r²SCAN predicts that tetragonal AgSc₂Si₂ (space group P4/mbm) has a reflectance (450 nm) of 48 %, a reflectance (550 nm) of 49 %, a reflectance (633 nm) of 47 % and a reflectance (650 nm) of 47 %.

r²SCAN gives Ba3Pd2Ga2 (space group Immm) a reflectance (450 nm) of 50 %, a reflectance (550 nm) of 54 %, a reflectance (633 nm) of 56 % and a reflectance (650 nm) of 56 %.

r²SCAN gives orthorhombic HfScSn₄ (space group Amm2) a reflectance (450 nm) of 55 %, a reflectance (550 nm) of 57 %, a reflectance (633 nm) of 57 % and a reflectance (650 nm) of 57 %.

r²SCAN predicts that Mn8Ru (space group I4/mmm) has a reflectance (450 nm) of 56 %, a reflectance (550 nm) of 57 %, a reflectance (633 nm) of 56 % and a reflectance (650 nm) of 55 %.

r²SCAN gives hexagonal BaIn₄Mg₆ (space group P6̄m2) a reflectance (450 nm) of 72 %, a reflectance (550 nm) of 70 %, a reflectance (633 nm) of 71 % and a reflectance (650 nm) of 70 %.

r²SCAN predicts that AgGa5Al2 (space group P1) has a reflectance (450 nm) of 82 %, a reflectance (550 nm) of 81 %, a reflectance (633 nm) of 80 % and a reflectance (650 nm) of 80 %.

r²SCAN gives NbNi15Sn4 (space group P4/mmm) a reflectance (450 nm) of 53 %, a reflectance (550 nm) of 60 %, a reflectance (633 nm) of 65 % and a reflectance (650 nm) of 66 %.

r²SCAN gives cubic AgCuInZr (space group F4̄3m) a reflectance (450 nm) of 44 %, a reflectance (550 nm) of 39 %, a reflectance (633 nm) of 48 % and a reflectance (650 nm) of 50 %.

r²SCAN predicts that tetragonal Al₂AuY₂ (space group P4/mbm) has a reflectance (450 nm) of 49 %, a reflectance (550 nm) of 47 %, a reflectance (633 nm) of 53 % and a reflectance (650 nm) of 54 %.

r²SCAN gives orthorhombic N₄NbY₃ (space group Cmmm) a reflectance (450 nm) of 19 %, a reflectance (550 nm) of 15 %, a reflectance (633 nm) of 41 % and a reflectance (650 nm) of 47 %.

r²SCAN predicts that BaAuIn2 (space group Cmcm) has a reflectance (450 nm) of 53 %, a reflectance (550 nm) of 55 %, a reflectance (633 nm) of 54 % and a reflectance (650 nm) of 54 %.

r²SCAN gives hexagonal Al₃NiSn₂Y₃ (space group P6̄2m) a reflectance (450 nm) of 50 %, a reflectance (550 nm) of 48 %, a reflectance (633 nm) of 50 % and a reflectance (650 nm) of 50 %.